ωB97M-V/SMD//B3LYP-D4 with no outer waters predicts that aqueous [WF2(OH)3(H2O)]⁻ (octahedral, triplet) has an intrinsic atomic orbital charge on W of 1.78 e, a mean intrinsic atomic orbital charge per F ligand of -0.70 e, a mean intrinsic atomic orbital charge per hydroxide ligand of -0.51 e, an intrinsic atomic orbital charge on the water ligand of 0.15 e, an intrinsic atomic orbital charge on the most positive H of 0.432 e and a spin population on W of 1.83.